calcium silver bismuth antimonide Ca2Ag8BiSb [P-4m2] by MACE-MPA-0 (machine-learned potential) → volume per atom 22.0 Å³/atom